Relaxed structures from a DFT study of O on As's site next to S on As's site in GaAs (F-43m)

They can include metastable forms, forms that only their symmetry keeps from distorting, and reference structures, such as a clean host or a free molecule. Many lattices were held, and may come from another functional. Learned potentials proposed many of the starting structures, and made any amorphous part.

A supercell with the defect (106 As, 108 Ga, 1 O and 1 S atoms, charge +1, net moment 1 μB), relaxed in HSE06:
216
Lattice="0 0 -17.0037 17.0042 0 0 0 -17.0043 0" pbc="T T T"
Ga 16.945 -16.945 -16.976
Ga 2.831 -14.157 -17.002
Ga 14.156 -14.156 -16.994
Ga 0.025 -5.665 -16.996
Ga 14.156 -2.831 -17.002
Ga 5.664 -0.026 -16.996
As 4.256 -6.994 -15.696
As 6.994 -4.256 -15.696
As 1.418 -15.583 -15.589
As 7.08 -15.601 -15.596
As 12.74 -15.584 -15.589
As 4.253 -12.752 -15.587
As 9.911 -12.754 -15.595
As 15.584 -12.74 -15.589
As 1.422 -9.915 -15.589
As 7.08 -9.914 -15.599
As 12.754 -9.912 -15.595
As 9.914 -7.08 -15.599
As 15.6 -7.081 -15.595
As 12.752 -4.253 -15.587
As 1.399 -4.209 -15.598
As 4.207 -1.401 -15.6
As 9.915 -1.422 -15.589
As 15.583 -1.418 -15.589
Ga 14.161 -16.992 -14.168
Ga 5.666 -14.178 -14.176
Ga 11.326 -14.166 -14.167
Ga 16.992 -14.161 -14.168
Ga 2.838 -11.33 -14.171
Ga 8.496 -11.334 -14.174
Ga 14.166 -11.326 -14.167
Ga 0.007 -8.497 -14.173
Ga 11.334 -8.496 -14.174
Ga 5.666 -8.445 -14.233
Ga 8.445 -5.666 -14.233
Ga 14.178 -5.666 -14.176
Ga 2.841 -5.641 -14.207
Ga 5.64 -2.841 -14.208
Ga 11.329 -2.838 -14.171
Ga 8.497 -0.007 -14.173
Ga 2.814 -16.998 -14.15
Ga 16.997 -2.814 -14.149
As 4.247 -15.583 -12.75
As 9.911 -15.591 -12.754
As 7.081 -12.758 -12.761
As 12.751 -12.751 -12.755
As 1.419 -12.75 -12.754
As 4.259 -9.884 -12.79
As 9.919 -9.919 -12.76
As 15.591 -9.911 -12.754
As 1.432 -7.068 -12.78
As 7.075 -7.075 -12.771
As 12.757 -7.081 -12.761
As 9.884 -4.259 -12.79
As 4.246 -4.247 -12.764
As 7.067 -1.432 -12.78
As 12.749 -1.419 -12.754
As 15.584 -15.584 -12.749
As 15.583 -4.248 -12.75
As 1.409 -1.409 -12.734
Ga 5.665 -11.326 -11.356
Ga 2.839 -8.491 -11.35
Ga 8.5 -8.5 -11.351
Ga 11.326 -5.665 -11.356
Ga 8.491 -2.839 -11.351
Ga 16.997 -16.997 -11.317
Ga 2.833 -14.164 -11.327
Ga 8.495 -14.175 -11.335
Ga 14.165 -14.165 -11.331
Ga 0.003 -11.328 -11.332
Ga 11.335 -11.335 -11.337
Ga 14.174 -8.495 -11.335
Ga 0.013 -5.664 -11.346
Ga 5.664 -5.664 -11.343
Ga 2.836 -2.836 -11.334
Ga 14.164 -2.833 -11.327
Ga 5.663 -0.013 -11.347
Ga 11.328 -0.002 -11.332
As 1.42 -15.584 -9.906
As 7.077 -15.603 -9.923
As 12.75 -15.59 -9.918
As 4.255 -12.75 -9.914
As 9.919 -12.758 -9.923
As 15.59 -12.75 -9.918
As 1.426 -9.906 -9.918
As 7.086 -9.923 -9.932
As 12.758 -9.919 -9.923
As 4.252 -7.083 -9.922
As 9.923 -7.086 -9.932
As 15.603 -7.077 -9.922
As 1.421 -4.252 -9.918
As 7.083 -4.252 -9.922
As 12.75 -4.255 -9.913
As 4.252 -1.421 -9.918
As 9.906 -1.426 -9.918
As 15.584 -1.42 -9.906
Ga 0.002 -14.164 -8.495
Ga 5.664 -14.196 -8.49
Ga 11.333 -14.174 -8.501
Ga 2.839 -11.33 -8.493
Ga 8.502 -11.344 -8.509
Ga 14.174 -11.333 -8.501
Ga 0.01 -8.487 -8.492
Ga 5.671 -8.51 -8.514
Ga 11.344 -8.502 -8.509
Ga 2.843 -5.665 -8.5
Ga 8.51 -5.671 -8.514
Ga 14.196 -5.664 -8.49
Ga 0.005 -2.839 -8.497
Ga 5.665 -2.843 -8.5
Ga 11.329 -2.839 -8.494
Ga 2.839 -0.005 -8.497
Ga 8.487 -0.01 -8.492
Ga 14.164 -0.002 -8.495
As 9.914 -15.599 -7.085
As 15.586 -15.586 -7.083
As 1.424 -12.755 -7.072
As 7.085 -12.771 -7.09
As 12.756 -12.756 -7.087
As 4.257 -9.909 -7.074
As 9.93 -9.929 -7.096
As 15.599 -9.914 -7.085
As 1.432 -7.065 -7.062
As 7.103 -7.103 -7.109
As 12.771 -7.085 -7.09
As 4.258 -4.258 -7.073
As 9.909 -4.257 -7.074
As 1.424 -1.424 -7.08
As 7.065 -1.432 -7.062
As 12.755 -1.424 -7.072
As 4.256 -15.63 -7.045
As 15.63 -4.256 -7.045
Ga 2.843 -14.183 -5.66
Ga 8.497 -14.189 -5.664
Ga 14.17 -14.169 -5.664
Ga 5.672 -11.351 -5.678
Ga 0.009 -11.326 -5.662
Ga 11.343 -11.343 -5.667
Ga 2.842 -8.486 -5.65
Ga 8.516 -8.516 -5.681
Ga 14.189 -8.497 -5.664
Ga 5.696 -5.696 -5.692
Ga 11.351 -5.672 -5.678
Ga 2.836 -2.837 -5.66
Ga 8.487 -2.842 -5.65
Ga 14.183 -2.843 -5.66
Ga 0.002 -0.002 -5.681
Ga 11.327 -0.009 -5.662
Ga 0.065 -5.651 -5.59
Ga 5.651 -0.065 -5.59
As 12.749 -15.592 -4.252
As 9.921 -12.769 -4.253
As 15.592 -12.749 -4.252
As 7.104 -9.947 -4.271
As 12.77 -9.921 -4.253
As 9.947 -7.104 -4.271
As 1.406 -15.604 -4.24
As 7.072 -15.611 -4.235
As 4.251 -12.758 -4.249
As 1.432 -9.907 -4.243
As 4.296 -7.079 -4.24
As 15.611 -7.072 -4.235
As 7.08 -4.296 -4.241
As 12.758 -4.251 -4.25
As 9.907 -1.432 -4.243
As 15.604 -1.406 -4.24
As 1.547 -4.236 -4.121
As 4.236 -1.546 -4.122
Ga 5.698 -8.536 -2.859
Ga 8.536 -5.698 -2.859
Ga 0.004 -14.156 -2.832
Ga 5.653 -14.187 -2.833
Ga 11.321 -14.192 -2.829
Ga 8.507 -11.354 -2.836
Ga 2.845 -11.333 -2.832
Ga 14.192 -11.321 -2.829
Ga 11.354 -8.507 -2.836
Ga 0.07 -8.441 -2.826
Ga 14.187 -5.653 -2.833
Ga 0.001 -2.832 -2.832
Ga 11.333 -2.845 -2.832
Ga 8.441 -0.07 -2.826
Ga 2.831 -0.001 -2.832
Ga 14.156 -0.004 -2.832
Ga 3.134 -5.567 -2.696
Ga 5.569 -3.133 -2.699
O 4.617 -4.614 -1.735
As 7.102 -7.102 -1.463
As 4.232 -15.609 -1.395
As 9.881 -15.627 -1.424
As 15.568 -15.568 -1.435
As 7.076 -12.769 -1.419
As 1.419 -12.746 -1.417
As 12.749 -12.749 -1.425
As 4.26 -9.916 -1.422
As 9.917 -9.918 -1.426
As 15.627 -9.881 -1.424
As 12.769 -7.076 -1.419
As 1.529 -6.992 -1.411
As 9.916 -4.261 -1.422
As 15.609 -4.233 -1.394
As 6.992 -1.529 -1.411
As 12.746 -1.419 -1.417
S 1.339 -1.339 -1.41
Ga 5.592 -5.592 -0.275
Ga 2.833 -2.837 -0.076
Ga 8.498 -14.182 -0.003
Ga 0.003 -11.325 -0.001
Ga 5.668 -11.339 -0.008
Ga 11.333 -11.333 -0.002
Ga 2.841 -8.501 0.001
Ga 8.502 -8.502 -0.002
Ga 14.181 -8.498 -0.003
Ga 11.339 -5.668 -0.007
Ga 8.5 -2.841 0.001
Ga 11.324 -0.003 -0.001
